Computed values

FePt4Pd4 (I4/mmm) / PET-OMat-S (machine-learned potential) / ΔE_f: -0.1 eV atom⁻¹
cesium potassium sulfide (CsKS) (No. 129), V_K×, 24-atom cell / PBEsol+D3(BJ) / total spin moment m_s of the cell: 0.953 μB / maximum local spin moment: 0.089 μB
1T-TiS₂ (No. 164), Ce_Ti, 1 in 9 / LDA (remark: doubtful: it includes the strain energy of another functional's geometry) / substitutional energy: 0.2 eV
MgZrPdCu (F-43m), (110) surface, 9.1 Å film / mBEEF / workfunction: 3.7 eV
magnesium lanthanum rhodium germanide (MgLaRhGe₂) (No. 119), (100) surface, 6.2 Å film / r2SCAN / avg. NN distance r_NN: 2.651 angstrom / distance between the top and bottom atomic planes of the slab: 4.854 angstrom / closest atom–atom distance: 2.460 angstrom
Cs3Bi2Cl9 (P321), (0001) surface, 9.4 Å film / MS0 / electron affinity (EA): 3.0 eV
Mg3ZrPd4 (P4/mmm), neutral Mg vacancy (14-fold site), 32-atom cell, from the pure elements / revTPSS (remark: doubtful: it includes the strain energy of another functional's geometry) / E_form: 2.4 eV
NaAlSe2 (C2/c), (010) surface, 8.8 Å film / HSEsol / electron affinity (EA): 2.8 eV
MgZnSSe (No. 186), V_Mg×, 32-atom cell / optB88-vdW (remark: doubtful: the moment doesn't fit the electron count, so bands are partly filled on this k-mesh) / total spin moment m_s of the cell: 1.448 μB / maximum local spin moment: 0.294 μB
CaHfCu4Al2 (P-6m2), neutral Hf vacancy, 32-atom cell / PBEsol / electronic DOS in a window of about ±0.4 eV centered on the Fermi energy: 0.448 states/eV per atom
barium yttrium copper telluride (BaYCuTe₃) (No. 63), Br_Te (6-fold site), 1 in 18 / r2SCAN / substitutional energy: 0.0 eV
lanthanum rhodium arsenide (La₂RhAs₂) (No. 194), (10-10) surface, 11.0 Å film / HSE12 / electronic DOS in a window of about ±0.2 eV centered on the Fermi energy: 0.365 states/eV per atom